Simulation summary

At the r2SCAN level, an O atom (bonded to 3 In and 1 Zn; 3.68 Å from the defect) at interstitial H (charge -1; as a hydroxyl; nearest metals Ga at 2.2 Å, In at 2.6 Å, In at 2.6 Å, Zn at 2.9 Å and In at 3.4 Å) in InGaZnO4 quenched into the amorphous state at 270 K ps⁻¹ (remark: not checked against measurements; a learned potential made the glass; it may ionize in a larger cell; metals trap two of the electrons, and in HSE06 such forms are almost never as stable as charge +1; without the cell's charged background, about 0.2 eV higher per unit of positive charge; with the core hole its sign may differ) shows a ΔE_B(O 1s, initial state) with respect to the pristine-film O average of -0.13 eV and a defect-induced initial-state shift in the O 1s binding energy of the same atom of 0.01 eV.